Formula; Case; Functional; Remark; pre-modification mean ICOHP of intact back bonds to Ag for lifted surface Ag coordinated by 3 added Cl [eV]; Modified-surface mean ICOHP for the intact backbonds to Ag at a lifted surface Ag atom that binds 3 of the introduced Cl atoms [eV]
initially bare Ag(100), after adsorbing 9.0 Cl per nm²; 1.33 nm² cell; r²SCAN+rVV10; "a rebuilt layer, which a real surface needn't reach; from a provisional projection"; -0.77; -0.50